{"compound": "alpha-alumina", "space_group": "R-3c, No. 167", "system": "lead on the aluminum site, lowest-energy structure taken separately for each charge", "method": "HSE06 hybrid DFT", "remark": "the supercell may bias an open shell's anisotropy; not checked against measurements", "change in defect formation energy at -1.5% volumetric strain under hydrostatic deformation, charge state 0 [meV]": 375, "change in defect formation energy at +1.5% volumetric strain under hydrostatic deformation, charge state 0 [meV]": -367, "formation energy at -2% (001) biaxial strain relative to the unstrained crystal, q = 0 [meV]": 988, "formation energy at +2% (001) biaxial strain relative to the unstrained crystal, q = 0 [meV]": -925, "formation energy change ΔE_form of the defect in charge state 0 (uniaxial stress ∥ [100], -1% strain) [meV]": 168, "formation energy change ΔE_form of the defect in charge state 0 (uniaxial stress ∥ [100], +1% strain) [meV]": -167}
{"compound": "amorphous In-Ga-Zn oxide (In:Ga:Zn = 2:1:1)", "system": "Ga atom (bonded to 5 O; 3.81 Å from the defect) at an O vacancy with one H 3.7 Å away (charge -1; as H on metal; the missing O was bonded to 1 In, 1 Ga and 1 Zn; the metals nearest to the vacant site are In at 2.2 Å, In at 2.6 Å, Ga at 3.3 Å, Zn at 3.6 Å and Ga at 3.8 Å)", "method": "r2SCAN meta-GGA", "remark": "such values missed their lab check; a learned potential made the glass; it may ionize in a larger cell; metals trap two of the electrons, and in HSE06 such forms are almost never as stable as charge +1; includes a lasting rearrangement of the glass", "⁷¹Ga QCC (C_Q) [MHz]": 12.4, "EFG tensor asymmetry": 0.47}
{"compound": "stack of α-In2Se3 (fourfold side up), α-In2Se3 (fourfold side down) and α-In2Se3 (fourfold side down) (bottom to top) in AcBbA CaAbC BcCaB stacking", "system": "stacking order: bottom → top, anions: uppercase", "method": "DFT-LDA", "remark": "not checked against measurements", "lattice constant a (taken from the isolated layer and kept fixed) [angstrom]": 3.982}
{"compound": "baddeleyite (zirconia)", "system": "iron on the zirconium site, charge -2, spin 2, about C1 symmetry, nucleus: O with 3 Zr at 2.10 to 2.18 Å, 2.47 Å from the atom with the most spin", "method": "HSE06 hybrid DFT", "¹⁷O A-tensor eigenvalue of smallest magnitude [MHz]": -3.26, "¹⁷O HFC principal value A_ii (second largest in magnitude) [MHz]": -3.58, "oxygen-17 hyperfine interaction tensor eigenvalue farthest from zero [MHz]": -7.31, "core spin-polarisation contribution to A_iso(¹⁷O) [MHz]": 0.61}
{"compound": "cleavage of CH2CCH* into CH2CC* and H* on the Al/Cu-terminated (101) surface of θ-phase CuAl2", "method": "RPBE//rev-vdW-DF2", "remark": "not checked against measurements", "reaction energy for separately adsorbed reactants and products [eV]": 0.60}
{"compound": "the reaction SiFN(CH3)2* → N(CH3)2* + SiF* on Si/Ti-terminated C54-TiSi2(131) (axes a < b < c)", "method": "rev-vdW-DF2", "d_TS(N-Si), breaking bond [angstrom]": 2.45, "imaginary frequency of the transition state (magnitude, rigid slab) [1/cm]": 127, "q_ads(TS), net Bader charge [e]": -0.57, "ZPE correction to E_a,fwd [eV]": -0.04}
{"compound": "monoclinic HfO2", "space_group": "P21/c", "system": "Nb on Hf's site next to a vacancy of O, charge +1, on the O site with 4 Hf at 2.14 to 2.25 Å, atom: Hf with 6 O at 2.04 to 2.20 Å, 2.2 Å from the defect", "method": "PBEsol ΔSCF on r2SCAN geometries", "remark": "such values missed their lab check, which had only other elements; the frozen core may make Hf's shifts 10 to 20% too large", "Hf 4f binding energy shift with respect to the pristine bulk [eV]": -0.18}
{"compound": "non-polar orthorhombic (Pbcn) Hf0.5Zr0.5O2 with C on 3.12% of the anion sites and compensating vacancies on 3.12% of the O sites", "system": "cell and ions relaxed to zero stress, single Hf16Zr16C2O60 SQS cell", "method": "DFT (PBEsol)", "remark": "not checked against measurements", "shortest pseudocubic lattice parameter [angstrom]": 4.952, "pseudocubic lattice parameter b_pc, with a_pc ≤ b_pc ≤ c_pc [angstrom]": 5.177, "max(a_pc, b_pc, c_pc) [angstrom]": 5.655}